Calculated properties

* interstitial oxygen near the interface between amorphous SiO₂ and the underlying amorphous InGaZnO₄, in a-InGaZnO₄, 5.1 Å from interface 1, bonded to 1 O when q = +2 and to 1 Ga + 1 In + 1 Zn when q = 0: HISS (remark: one site in one model; a metastable level in HSE06; includes a wider rearrangement of the stack; not converged with the cell's size; its depth differs with its charge; the same calculation in HSE06 missed its lab check) transition level above valence band of amorphous InGaZnO4 (+2/+1) 2.29 eV
* near-interfacial V_O defect with one N atom added, a-Al₂O₃ on a-InGaZnO₄, a-InGaZnO₄ side of interface 2, d = 1.6 Å: HISS (remark: one site in one model; a metastable level in HSE06; the glass itself may hold the carrier; includes a wider rearrangement of the stack; an unsure charge correction; the same calculation in HSE06 missed its lab check) transition level above valence band of amorphous InGaZnO4 (+4/+3) 3.32 eV
* C_O point defect close to the interface of amorphous HfO₂ on amorphous InGaZnO₄, a-InGaZnO₄ side of interface 1, d = 3.1 Å: HSE06 (remark: one site in one model; one charge is only metastable; the glass itself may hold the carrier; includes a wider rearrangement of the stack; its depth differs with its charge; this method missed its lab check) transition level above valence band of amorphous InGaZnO4 (+4/+3) 3.03 eV, transition level above valence band of amorphous InGaZnO4 (+2/-2) 3.56 eV